zinc-blende AlP [F-43m], Y on Al's site by DD-RSH-CAM (remark: not converged with the cell's size; a charge may not be stable) -> no-phonon line energy for electron trapping by the defect in charge state +1 2.24 eV, Franck–Condon shift for electron capture at charge +1 0.44 eV, average phonon energy ⟨ħω⟩ for electron trapping at a defect of charge +1 30 meV, lower bound to the Huang-Rhys S factor for electron capture at a centre in charge state +1 14.7, configuration-coordinate crossing-point barrier for electron capture by the +1 charge state 1.81 eV, luminescence peak if a centre of charge +1 captures an electron radiatively 1.79 eV
beta-Ga2O3 [C2/m], interstitial N by r2SCAN with HSE06 band edges (remark: a lower state may be missing) -> ZPL energy for hole capture by the 0 charge state 2.15 eV, lattice reorganization energy λ (h⁺ capture, initial q = 0) 1.14 eV, average phonon energy ⟨ħω⟩ for hole trapping at a defect of charge 0 71 meV, lower bound to the Huang-Rhys S factor for hole capture at a centre in charge state 0 15.9, classical barrier ΔE_b for non-radiative hole capture in the 0 charge state 0.22 eV, spectral width of the emission at T = 300 K (h⁺ capture, initial q = 0) 0.72 eV
ferroelectric LiNbO3, zirconium-on-lithium substitution by DFT-HSE06 -> ZPL energy for hole capture by the +2 charge state 4.37 eV, lattice reorganization energy λ (h⁺ capture, initial q = +2) 0.58 eV, average phonon energy ⟨ħω⟩ for hole trapping at a defect of charge +2 87 meV, lower bound to the Huang-Rhys S factor for hole capture at a centre in charge state +2 6.8, classical barrier ΔE_b for non-radiative hole capture in the +2 charge state 6.14 eV, PL peak position for radiative hole capture by the +2 charge state 3.79 eV
monoclinic InAl7N8 [#8], arsenic-on-nitrogen substitution, an ordered alloy, on the 2a site with 4 Al neighbours at a mean 1.94 Å by r2SCAN with HSE06 band edges -> no-phonon line energy for electron trapping by the defect in charge state +1 3.27 eV, Franck–Condon shift for electron capture at charge +1 0.74 eV, average phonon energy ⟨ħω⟩ for electron trapping at a defect of charge +1 62 meV, lower bound to the Huang-Rhys S factor for electron capture at a centre in charge state +1 11.8, configuration-coordinate crossing-point barrier for electron capture by the +1 charge state 2.18 eV, luminescence band width at 300 K for capture of an electron by the defect with charge +1 0.55 eV
rhombohedral ZnInGaO4 [#160], beryllium-on-gallium substitution by DD-RSH-CAM (remark: this method missed its lab check on levels) -> no-phonon line energy for electron trapping by the defect in charge state 0 1.79 eV, Franck–Condon shift for electron capture at charge 0 1.25 eV, average phonon energy ⟨ħω⟩ for electron trapping at a defect of charge 0 50 meV, lower bound to the Huang-Rhys S factor for electron capture at a centre in charge state 0 25.1, configuration-coordinate crossing-point barrier for electron capture by the 0 charge state 0.06 eV
diamond-cubic Ge, interstitial ruthenium by DFT-HSE06 (remark: an unsure finite-size correction; a lower state may be missing; a charge may not be stable; this method missed its lab check on levels) -> no-phonon line energy for electron trapping by the defect in charge state 0 0.38 eV, Franck–Condon shift for electron capture at charge 0 0.30 eV, average phonon energy ⟨ħω⟩ for electron trapping at a defect of charge 0 16 meV, lower bound to the Huang-Rhys S factor for electron capture at a centre in charge state 0 18.5, configuration-coordinate crossing-point barrier for electron capture by the 0 charge state 0.01 eV
CuAu-ordered GaAlAs2, interstitial titanium, an ordered alloy by DD-RSH-CAM (remark: a lower state may be missing; a less sure level; this method missed its lab check on levels) -> no-phonon line energy for electron trapping by the defect in charge state +2 1.18 eV, Franck–Condon shift for electron capture at charge +2 0.16 eV, average phonon energy ⟨ħω⟩ for electron trapping at a defect of charge +2 29 meV, lower bound to the Huang-Rhys S factor for electron capture at a centre in charge state +2 5.4, configuration-coordinate crossing-point barrier for electron capture by the +2 charge state 1.68 eV, luminescence peak if a centre of charge +2 captures an electron radiatively 1.02 eV
MgAl2O4 spinel [#227], lanthanum-on-aluminum substitution by r2SCAN with HSE06 band edges + a polaron self-interaction correction -> no-phonon line energy for electron trapping by the defect in charge state +1 6.01 eV, Franck–Condon shift for electron capture at charge +1 0.84 eV, average phonon energy ⟨ħω⟩ for electron trapping at a defect of charge +1 75 meV, lower bound to the Huang-Rhys S factor for electron capture at a centre in charge state +1 11.2, configuration-coordinate crossing-point barrier for electron capture by the +1 charge state 7.91 eV, luminescence band width at 300 K for capture of an electron by the defect with charge +1 0.63 eV
zinc-blende AlAs [F-43m], Ca on Al's site by DD-RSH-CAM (remark: a charge may not be stable; this method missed its lab check on levels) -> no-phonon line energy for electron trapping by the defect in charge state 0 1.66 eV, Franck–Condon shift for electron capture at charge 0 0.38 eV, average phonon energy ⟨ħω⟩ for electron trapping at a defect of charge 0 27 meV, configuration-coordinate crossing-point barrier for electron capture by the 0 charge state 1.09 eV, luminescence peak if a centre of charge 0 captures an electron radiatively 1.28 eV, luminescence band width at 300 K for capture of an electron by the defect with charge 0 0.34 eV
macedonite (PbTiO3), cobalt-on-titanium substitution by r2SCAN with HSE06 band edges (remark: this method missed its lab check on levels) -> ZPL energy for hole capture by the -2 charge state 1.66 eV, lattice reorganization energy λ (h⁺ capture, initial q = -2) 0.86 eV, average phonon energy ⟨ħω⟩ for hole trapping at a defect of charge -2 59 meV, lower bound to the Huang-Rhys S factor for hole capture at a centre in charge state -2 14.5, classical barrier ΔE_b for non-radiative hole capture in the -2 charge state 0.19 eV, spectral width of the emission at T = 300 K (h⁺ capture, initial q = -2) 0.59 eV
diamond cubic Si, interstitial phosphorus by DFT-HSE06 (remark: a lower state may be missing; a charge may not be stable; this method missed its lab check on levels) -> ZPL energy for hole capture by the 0 charge state 0.58 eV, lattice reorganization energy λ (h⁺ capture, initial q = 0) 0.52 eV, average phonon energy ⟨ħω⟩ for hole trapping at a defect of charge 0 19 meV, lower bound to the Huang-Rhys S factor for hole capture at a centre in charge state 0 26.8, classical barrier ΔE_b for non-radiative hole capture in the 0 charge state 0.00 eV
h-BN [#194], interstitial molybdenum by DFT-HSE06 (remark: a lower state may be missing; this method missed its lab check on levels) -> no-phonon line energy for electron trapping by the defect in charge state +1 2.77 eV, Franck–Condon shift for electron capture at charge +1 0.30 eV, average phonon energy ⟨ħω⟩ for electron trapping at a defect of charge +1 132 meV, lower bound to the Huang-Rhys S factor for electron capture at a centre in charge state +1 2.3, configuration-coordinate crossing-point barrier for electron capture by the +1 charge state 5.07 eV, luminescence peak if a centre of charge +1 captures an electron radiatively 2.47 eV
rutile MgF2 [P42/mnm], Li on Mg's site by r2SCAN with HSE06 band edges + a polaron self-interaction correction (remark: this method missed its lab check on levels) -> no-phonon line energy for electron trapping by the defect in charge state 0 6.58 eV, Franck–Condon shift for electron capture at charge 0 2.09 eV, average phonon energy ⟨ħω⟩ for electron trapping at a defect of charge 0 52 meV, lower bound to the Huang-Rhys S factor for electron capture at a centre in charge state 0 40.2, configuration-coordinate crossing-point barrier for electron capture by the 0 charge state 2.42 eV, luminescence band width at 300 K for capture of an electron by the defect with charge 0 0.89 eV
anatase (TiO2), gold-on-titanium substitution by DD-RSH-CAM (remark: a charge may not be stable) -> no-phonon line energy for electron trapping by the defect in charge state +1 2.35 eV, Franck–Condon shift for electron capture at charge +1 1.16 eV, average phonon energy ⟨ħω⟩ for electron trapping at a defect of charge +1 85 meV, lower bound to the Huang-Rhys S factor for electron capture at a centre in charge state +1 13.7, configuration-coordinate crossing-point barrier for electron capture by the +1 charge state 0.31 eV, luminescence peak if a centre of charge +1 captures an electron radiatively 1.19 eV
zinc-blende AlSb, interstitial carbon by r2SCAN+rVV10 with HSE06 band edges (remark: a lower state may be missing; a charge may not be stable) -> ZPL energy for hole capture by the -1 charge state 1.08 eV
wurtzite GaN [#186], interstitial ruthenium by r2SCAN with HSE06 band edges + a polaron self-interaction correction (remark: a lower state may be missing; a charge may not be stable) -> ZPL energy for hole capture by the +1 charge state 2.43 eV, lattice reorganization energy λ (h⁺ capture, initial q = +1) 0.82 eV, average phonon energy ⟨ħω⟩ for hole trapping at a defect of charge +1 63 meV, lower bound to the Huang-Rhys S factor for hole capture at a centre in charge state +1 13.1, classical barrier ΔE_b for non-radiative hole capture in the +1 charge state 0.80 eV, spectral width of the emission at T = 300 K (h⁺ capture, initial q = +1) 0.58 eV
2H-MoSe2, carbon-on-selenium substitution by r2SCAN+rVV10 with HSE06 band edges -> ZPL energy for hole capture by the -1 charge state 0.82 eV, lattice reorganization energy λ (h⁺ capture, initial q = -1) 0.06 eV, spectral width of the emission at T = 300 K (h⁺ capture, initial q = -1) 0.13 eV
Si2CN4 [Aea2], Ge on C's site by r2SCAN with HSE06 band edges -> no-phonon line energy for electron trapping by the defect in charge state 0 2.98 eV, Franck–Condon shift for electron capture at charge 0 1.63 eV, average phonon energy ⟨ħω⟩ for electron trapping at a defect of charge 0 66 meV, lower bound to the Huang-Rhys S factor for electron capture at a centre in charge state 0 24.9, configuration-coordinate crossing-point barrier for electron capture by the 0 charge state 0.28 eV, luminescence band width at 300 K for capture of an electron by the defect with charge 0 0.83 eV
B-Ta2O5 [C2/c], Re on Ta's site by DD-RSH-CAM -> ZPL energy for hole capture by the +1 charge state 2.85 eV, lattice reorganization energy λ (h⁺ capture, initial q = +1) 1.23 eV, average phonon energy ⟨ħω⟩ for hole trapping at a defect of charge +1 82 meV, lower bound to the Huang-Rhys S factor for hole capture at a centre in charge state +1 15.0, classical barrier ΔE_b for non-radiative hole capture in the +1 charge state 0.53 eV, PL peak position for radiative hole capture by the +1 charge state 1.62 eV
2H-AlN, interstitial ruthenium by DD-RSH-CAM (remark: a lower state may be missing; this method missed its lab check on levels) -> ZPL energy for hole capture by the +1 charge state 3.89 eV, lattice reorganization energy λ (h⁺ capture, initial q = +1) 1.49 eV, average phonon energy ⟨ħω⟩ for hole trapping at a defect of charge +1 61 meV, classical barrier ΔE_b for non-radiative hole capture in the +1 charge state 0.97 eV, PL peak position for radiative hole capture by the +1 charge state 2.40 eV, spectral width of the emission at T = 300 K (h⁺ capture, initial q = +1) 0.78 eV
wurtzite InN, carbon-on-nitrogen substitution by DFT-HSE06 (remark: an unsure finite-size correction; this method missed its lab check on levels) -> ZPL energy for hole capture by the -1 charge state 0.51 eV
monoclinic HfO2 [P21/c], Ir on Hf's site by DFT-HSE06 -> no-phonon line energy for electron trapping by the defect in charge state 0 3.09 eV, Franck–Condon shift for electron capture at charge 0 0.89 eV, average phonon energy ⟨ħω⟩ for electron trapping at a defect of charge 0 70 meV, lower bound to the Huang-Rhys S factor for electron capture at a centre in charge state 0 12.8, configuration-coordinate crossing-point barrier for electron capture by the 0 charge state 1.35 eV, luminescence peak if a centre of charge 0 captures an electron radiatively 2.20 eV
monoclinic ScAl7N8 [#8], barium-on-scandium substitution, an ordered alloy by r2SCAN with HSE06 band edges + a polaron self-interaction correction (remark: this method missed its lab check on levels) -> no-phonon line energy for electron trapping by the defect in charge state 0 3.19 eV, Franck–Condon shift for electron capture at charge 0 0.74 eV, average phonon energy ⟨ħω⟩ for electron trapping at a defect of charge 0 66 meV, lower bound to the Huang-Rhys S factor for electron capture at a centre in charge state 0 11.2, configuration-coordinate crossing-point barrier for electron capture by the 0 charge state 2.03 eV, luminescence band width at 300 K for capture of an electron by the defect with charge 0 0.56 eV
cubic SrTiO3 [Pm-3m], As on O's site by r2SCAN with HSE06 band edges (remark: this method missed its lab check on levels) -> ZPL energy for hole capture by the -1 charge state 2.45 eV, lattice reorganization energy λ (h⁺ capture, initial q = -1) 0.73 eV, average phonon energy ⟨ħω⟩ for hole trapping at a defect of charge -1 67 meV, lower bound to the Huang-Rhys S factor for hole capture at a centre in charge state -1 11.0, classical barrier ΔE_b for non-radiative hole capture in the -1 charge state 1.01 eV, spectral width of the emission at T = 300 K (h⁺ capture, initial q = -1) 0.56 eV
YAG (Y3Al5O12), interstitial ruthenium by r2SCAN with HSE06 band edges (remark: a lower state may be missing; an unsure finite-size correction) -> no-phonon line energy for electron trapping by the defect in charge state +3 3.71 eV, Franck–Condon shift for electron capture at charge +3 0.96 eV, average phonon energy ⟨ħω⟩ for electron trapping at a defect of charge +3 76 meV, lower bound to the Huang-Rhys S factor for electron capture at a centre in charge state +3 12.7, configuration-coordinate crossing-point barrier for electron capture by the +3 charge state 1.98 eV, luminescence band width at 300 K for capture of an electron by the defect with charge +3 0.67 eV
zinc-blende ZnTe, silicon-on-zinc substitution by DFT-HSE06 (remark: a charge may not be stable) -> no-phonon line energy for electron trapping by the defect in charge state +1 1.27 eV, Franck–Condon shift for electron capture at charge +1 0.49 eV, luminescence peak if a centre of charge +1 captures an electron radiatively 0.78 eV, luminescence band width at 300 K for capture of an electron by the defect with charge +1 0.38 eV
2H-WSe2, interstitial tantalum by r2SCAN+rVV10 with HSE06 band edges (remark: a lower state may be missing) -> ZPL energy for hole capture by the +1 charge state 1.22 eV, lattice reorganization energy λ (h⁺ capture, initial q = +1) 0.02 eV, spectral width of the emission at T = 300 K (h⁺ capture, initial q = +1) 0.08 eV
HfZrO4 [P-1], Ti on Zr's site, an ordered alloy by r2SCAN with HSE06 band edges (remark: this method missed its lab check on levels) -> ZPL energy for hole capture by the -1 charge state 3.99 eV, lattice reorganization energy λ (h⁺ capture, initial q = -1) 0.89 eV, average phonon energy ⟨ħω⟩ for hole trapping at a defect of charge -1 72 meV, lower bound to the Huang-Rhys S factor for hole capture at a centre in charge state -1 12.4, classical barrier ΔE_b for non-radiative hole capture in the -1 charge state 2.71 eV, spectral width of the emission at T = 300 K (h⁺ capture, initial q = -1) 0.63 eV
α-Si3N4, gold-on-silicon substitution, on the 6c site with 4 N neighbours at a mean 1.74 Å by r2SCAN with HSE06 band edges -> no-phonon line energy for electron trapping by the defect in charge state -1 3.26 eV, Franck–Condon shift for electron capture at charge -1 0.66 eV, average phonon energy ⟨ħω⟩ for electron trapping at a defect of charge -1 89 meV, configuration-coordinate crossing-point barrier for electron capture by the -1 charge state 2.54 eV, luminescence band width at 300 K for capture of an electron by the defect with charge -1 0.59 eV
wurtzite BeO [P63mc], Li on Be's site by r2SCAN with HSE06 band edges + a polaron self-interaction correction (remark: this method missed its lab check on levels) -> no-phonon line energy for electron trapping by the defect in charge state 0 7.71 eV, Franck–Condon shift for electron capture at charge 0 1.35 eV, average phonon energy ⟨ħω⟩ for electron trapping at a defect of charge 0 107 meV, lower bound to the Huang-Rhys S factor for electron capture at a centre in charge state 0 12.6, configuration-coordinate crossing-point barrier for electron capture by the 0 charge state 7.53 eV, luminescence band width at 300 K for capture of an electron by the defect with charge 0 0.91 eV
4H-SiC [P63mc], Ag on Si's site, on the 2b site with 4 C neighbours at a mean 1.89 Å by DD-RSH-CAM -> no-phonon line energy for electron trapping by the defect in charge state 0 1.69 eV, Franck–Condon shift for electron capture at charge 0 0.24 eV, average phonon energy ⟨ħω⟩ for electron trapping at a defect of charge 0 83 meV, lower bound to the Huang-Rhys S factor for electron capture at a centre in charge state 0 2.9, configuration-coordinate crossing-point barrier for electron capture by the 0 charge state 2.15 eV, luminescence peak if a centre of charge 0 captures an electron radiatively 1.45 eV
monoclinic YAl3N4 [#8], tantalum-on-yttrium substitution, an ordered alloy by DFT-HSE06 -> ZPL energy for hole capture by the +1 charge state 2.90 eV, lattice reorganization energy λ (h⁺ capture, initial q = +1) 0.90 eV, average phonon energy ⟨ħω⟩ for hole trapping at a defect of charge +1 70 meV, lower bound to the Huang-Rhys S factor for hole capture at a centre in charge state +1 12.9, classical barrier ΔE_b for non-radiative hole capture in the +1 charge state 1.11 eV, PL peak position for radiative hole capture by the +1 charge state 2.00 eV